* rhombohedral SiGe [R3m], aluminum substituting for silicon (Al_Si) (next to 1 Ge and 3 Si), biaxially strained by +0.5% in the (0001) plane ({111} in cubic notation), substituted fraction 1/16: DFT-PBEsol lattice parameter a 7.875 Å, c-axis length 9.617 Å, average bond length at the dopant site (4 nearest neighbors) 2.438 Å, relative change in volume per atom 0.340 %
* δ-Al₃Ni₂: DFT-PBE lattice parameter a 4.036 Å, c-axis length 4.920 Å, mass density 4.746 g cm⁻³, average nearest-neighbor distance 2.446 Å, mean interatomic distance between nickel and its 11 nearest neighbouring atoms 2.553 Å; vs experiment: a = 4.04 Å (δ, hP5), density 4.9 g/cm³
* TiNiSi4 [R-3m], Al substituting for Ni, 1 in 4: DFT-PBEsol lattice parameter a 3.669 Å, c-axis length 23.15 Å, average bond length at the dopant site (8 nearest neighbors) 2.477 Å, relative change in volume per atom 3.754 %
* monoclinic scandia(100) [C2/m], 11.3 Å slab: DFT-PBE ionization potential (IP) 6.3 eV
* cubic Ga₃Al₅Au₄ [P4̄3m], neutral aluminum vacancy (V_Al) (site 2 of 3), 24-site supercell: DFT-PBE density of states N(E) averaged over approximately EF ± 0.4 eV 0.346 states/eV per atom
* orthorhombic HgCdSe₂ [Pmn2₁]: DFT (r2SCAN) atomic volume 29 A^3/atom
* monoclinic TiNbO₄ [Cm]: PET-MAD-S 1.6 (machine-learned potential) atomic volume 13 A^3/atom
* rhombohedral Nb₂Li₁₆N₈O [R3̄], neutral fluorine interstitial (Fᵢ), 27-atom supercell, elemental reference states: DFT-PBEsol (remark: doubtful: it includes the strain energy of another functional's geometry) formation energy -2.2 eV
* orthorhombic silica(110) [C222₁], 4.4 Å slab: DFT (r2SCAN) average nearest-neighbor distance 1.623 Å, distance between the top and bottom atomic planes of the slab 2.233 Å, minimum distance between any two atoms 1.604 Å
* triclinic SbI₃Cl₈ [P1̄], selenium substituting for chlorine (Se_Cl) (site 2 of 4), 1 of 24 replaced: r2SCAN+D3(BJ)-ATM net spin magnetization integrated over the cell 1 Bohr magnetons, maximum spin magnetic moment on a single atom 0.417 Bohr magnetons
* rhombohedral TiZrN₂(112̄0) [R3̄m], 7.8 Å slab: DFT-PBEsol E_vac − EF 2.8 eV
* rhombohedral Hf₄CN₃(112̄0) [R3̄m], 4.8 Å slab: revPBE E_vac − EF 3.0 eV
* layered LCO(112̄0) [R3̄m], 5.6 Å slab: LAK (remark: doubtful: it includes the strain energy of another functional's geometry) specific surface energy 2.5 J/m^2
* monoclinic GaInS₃ [Cc]: DFT-PBE (remark: doubtful) mh* (harmonic average over directions) 0.696 m_e
* monoclinic GeSi₂C₂Sn [Cm], neutral germanium vacancy (V_Ge), 36-site supercell: LAK density of states N(E) averaged over approximately EF ± 0.4 eV 0.087 states/eV per atom
* Li4TaBiNbVO12 [R3]: DFT-PBEsol atomic volume 10 A^3/atom